Within DFT-r2SCAN, Sr2AuIn5 (space group Cmcm) is found to have a formation energy of -0.53 eV/atom.

RbRaUO₄ (space group No. 107) was studied in r²SCAN+U, where its formation energy equals -3.10 eV/atom.

Within DFT-r2SCAN, VMnB₃ (space group No. 63) is found to have a formation energy of -0.67 eV/atom.

Within DFT-r2SCAN, ordered Mg₂.₅Zn₀.₅Au (space group No. 55) is found to have a formation energy of -0.37 eV/atom.

La₂PtAs (space group No. 63) was studied in r²SCAN+rVV10, where its formation energy equals -1.46 eV/atom.

Within DFT-r2SCAN, Y2ZnSn (space group P21/m) is found to have a formation energy of -0.65 eV/atom.

URh6Pb (space group P4/mmm) was studied in DFT-r2SCAN, where its formation energy equals -0.39 eV/atom.

TiPd₃ (space group No. 194) was studied in DFT-r2SCAN, where its formation energy equals -0.64 eV/atom.

Within DFT-r2SCAN, Sc₆Sb₂As₃Te (space group No. 12) is found to have a formation energy of -1.41 eV/atom.

TiCu5Zn2 (space group I4/mmm) was studied in DFT-r2SCAN, where its formation energy equals -0.07 eV/atom.

Within DFT-r2SCAN, Hf5TiIn2 (space group I4/mmm) is found to have a formation energy of -0.14 eV/atom.

Within r²SCAN+rVV10, SmHoCl₃ (space group No. 12) is found to have a formation energy of -2.24 eV/atom.